First-principles data

According to rev-vdW-DF2, the CHC + O → C2 + OH reaction with all species adsorbed on Ir(100) (remark: this method missed its lab check) has an E$_{act}$ vs. separately adsorbed reactants of 1.20 eV.

According to optB88-vdW//rev-vdW-DF2, the reaction HI* + O* → OH* + I* on Al-terminated Ni2Al3(10-11) (remark: the same calculation in rev-vdW-DF2 missed its lab check) has an E$_{act}$ vs. separately adsorbed reactants of 0.17 eV.

According to optB88-vdW//rev-vdW-DF2, the reaction cyclo[C(CHCH2)CHCHCHCH]* + O* → cyclo[C(CHCH)CHCHCHCH]* + OH* on Rh(100) (remark: the same calculation in rev-vdW-DF2 missed its lab check) has an E$_{act}$ vs. separately adsorbed reactants of 1.33 eV.